At the r²SCAN ΔSCF on r²SCAN+rVV10 geometries level, a surface Pd atom (bonded to 9 Pd, and to 2 Si of the adsorbate; 0.1 Å above the adsorbate-free surface's top heavy atom) beside reacted Si2H6 (split into 2 × SiH (on Pd) and 4 × H (on Pd)) on clean Pd(111) (coverage 0.95 per nm²) (remark: its lab check passed, but had no case like this; other products may be lower) shows a Pd 3d5/2 binding energy (referenced to the Fermi level, calibrated to one measured line) of 336.56 eV, a Pd 3d5/2 binding energy shift relative to the substrate peak of 1.47 eV, a ΔBE_initial(Pd 3d5/2) vs. substrate peak of 0.91 eV and a final-state (screening) contribution to the Pd 3d5/2 binding energy shift from the substrate line of 0.56 eV.